DFT results

B2GP-PLYP-D3(BJ)//ωB97X-D3(BJ) predicts that the gas-phase dissociation acnac → CH3C(O)CHC(CH3)N + CH3 (parent molecule: the neutral radical of the 4-methylamino-3-penten-2-onato ligand) (remark: not checked against measurements; spin-contaminated) has a bond cleavage energy at 0 K of 2.98 eV. r²SCAN-D4//ωB97X-D3(BJ) predicts that the gas-phase dissociation HfMe → Hf + CH3 (remark: not checked against measurements; an atom's spin-orbit lowering may be too small) has a bond cleavage energy at 0 K of 2.89 eV. CCSD(T)//ωB97X-D3(BJ) gives the gas-phase dissociation SeMe(CF3) → SeMe + CF3 (remark: not checked against measurements) a bond cleavage energy at 0 K of 2.77 eV. PBE0-D3(BJ)//ωB97X-D3(BJ) gives the dissociation of AlF$_{2}$Br into AlF$_{2}$ and Br in the gas phase (remark: not checked against measurements) a bond cleavage energy at 0 K of 4.17 eV. B2GP-PLYP-D3(BJ)//ωB97X-D3(BJ) gives the gas-phase dissociation ZrCpBr3 → ZrBr3 + Cp (remark: not checked against measurements) a bond cleavage energy at 0 K of 4.49 eV. PBE0-D3(BJ)//ωB97X-D3(BJ) predicts that the reaction ZnCl$_{2}$(NH$_{3}$)(g) → ZnCl$_{2}$(g) + NH$_{3}$(g) (remark: not checked against measurements) has a bond cleavage energy at 0 K of 0.86 eV. r²SCAN-D4//ωB97X-D3(BJ) gives the gas-phase dissociation SiH(NCO) → Si(NCO) + H (remark: not checked against measurements) a bond cleavage energy at 0 K of 2.95 eV. ωB97M-V//ωB97X-D3(BJ) predicts that the gas-phase dissociation InCl2(NEtMe) → InCl2 + NEtMe (remark: not checked against measurements) has a bond cleavage energy at 0 K of 2.37 eV.